Simulation summary

compound; case; functional; remark; result
distorted, bare (100) slab of cubic TaN; Ta atom (bonded to 5 N, and to N of the surface) of intact adsorbed Ta(NMe2)5, coverage 0.65 per nm²; r2SCAN ΔSCF on r2SCAN+rVV10 geometries; "its lab check passed, but had no case like this; the thin slab distorts; the surface is metastable, as it has a lower form; partly dissociated, with a bond stretched by over 18%; the slab is probably too thin, so it may be 0.4 eV off; its calibration, in a metal, may not carry over; less sure for a transition metal in a compound"; Ta 4f7/2 BE (vs. EF, one-point calibration to experiment) 24.56 eV
bare Ta(110); "surface Ta atom (bonded to 10 Ta, and to F of the adsorbate; level with the adsorbate-free surface's top heavy atom; one of 5 alike) beside reacted ClF3 (split into Cl (on Ta) and 3 × F (on Ta)), coverage 0.81 per nm²"; PBEsol ΔSCF on r2SCAN+rVV10 geometries; "its lab check passed, but had no case like this; other products may be lower"; "Ta 4f7/2 BE (vs. EF, one-point calibration to experiment) 22.12 eV; Ta 4f7/2 chemical shift referenced to the substrate's own Ta 4f7/2 line 0.55 eV"